Simulation summary

Formula	Space group	Functional	Result
chalcopyrite ZnSiAs2	I-42d	HSE06	volume per atom 21.7 A^3/atom
NH3OF4	P1	r2SCAN+rVV10	net magnetic moment μ 0.00 μ_B/atom
CsSnBi intermetallic	Imm2	HSE06	calculated bandgap 1.09 eV
calcium palladium oxide (Ca2PdO4)	Pbam	r2SCAN	E_form -2.14 eV per atom
LiTaIrAl intermetallic	F-43m	HSE06	calculated direct band gap 2.06 eV
Lu3Os	Pnma	r2SCAN	ρ_calc 12.07 g/cm^3; energy relative to competing phases -24 meV/atom; E_coh 5.54 eV per atom; density of states at the Fermi level 0.61 per eV per atom
Sr3LaTiNb3O12	R-3m	r2SCAN	volume per atom 12.9 A^3/atom
PaSn4 intermetallic	I4/m	PBEsol	compression modulus 79 GPa